| crystal | system | functional | remark | result |
|---|---|---|---|---|
| Si(100)-(2×1) with H-Si-Si-H surface dimers (one H per dimer atom) | reaction Si-H* + MoOCl4 → Si-(MoOCl4·H)*, 1.18 nm² cell | rev-vdW-DF2//r²SCAN+rVV10 | r2SCAN+rVV10 missed its lab check on barriers; an electron probably moves on adsorption; its electronic state is in doubt | transition-state energy relative to the adsorbed state 0.73 eV |
| α-cristobalite SiO2(101) slab terminated by 4.9 single Si–OH groups per nm² of surface | etch step (*O)3Hf(OH) + HCl(g) → (*O)3HfCl + H2O(g) (HCl replacing OH; Hf in place of the reacting Si atom), 1.63 nm² cell | RPBE//r²SCAN+rVV10 | r2SCAN+rVV10 missed its lab check on barriers; a higher saddle may lie on the way; the saddle covers only a later part of the step | Ea from the start of the path 0.40 eV; saddle-point energy relative to the separated-reactant asymptote -0.56 eV; maximum energy increase from any state to any later state along the reaction path, counting desorption 0.53 eV |
| Si0.5Ge0.5(001)-2×1 with co-adsorbed H on surrounding sites | reaction SiHCl3(g) → SiHCl2* + Cl* (dissociative adsorption) at the two atoms of one dimer (bare Si and bare Si), 2.46 nm² cell | RPBE//r²SCAN+rVV10 | r2SCAN+rVV10 missed its lab check on barriers; one random arrangement of the alloy | forward reaction barrier from the adsorbed state 0.18 eV; ΔETS with reactants at infinite separation as reference 0.46 eV; backward reaction barrier 1.92 eV; maximum uphill energy along the reaction pathway, from any state to any later one 0.46 eV |
| amorphous Al2O3 film surface with an areal OH density of 7.2/nm² | reaction Hf(MeCp)2Me(OMe) → Hf(MeCp)2(OMe)* + Me* (Hf(MeCp)2Me(OMe) = methoxo(methyl)bis(methylcyclopentadienyl)hafnium), 2.22 nm² cell | HSE06-D3(BJ)//r²SCAN+rVV10 | r2SCAN+rVV10 missed its lab check on barriers; includes a rearrangement of the surface; one patch of a glass that a learned potential made; the slab has a lower form | transition-state energy relative to the adsorbed state 1.10 eV |
| aminated monoclinic HfO2(001), with 3.8 bridging NH2 and 3.8 bridging OH per nm² | reaction aniline → NHPh* + H* (by N-H scission), 1.06 nm² cell | ωB97M-V//r²SCAN+rVV10 | r2SCAN+rVV10 missed its lab check on barriers; the slab has a lower form | transition-state energy relative to the adsorbed state 1.01 eV; ΔE‡ relative to the separated reactants -0.09 eV |
| OH/NH-covered β-Si3N4(0001), with 6.0 OH nm⁻² and 6.0 NH nm⁻² | reaction N-H* + Hf(OiPr)4 → N-Hf(OiPr)3* + iPrOH (Hf(OiPr)4 = tetraisopropoxohafnium), 1.50 nm² cell | r²SCAN+rVV10 | this method missed its lab check on barriers; a lower path may exist; the slab has a lower form | transition-state energy relative to the adsorbed state 1.19 eV; ΔE‡ relative to the separated reactants -0.53 eV |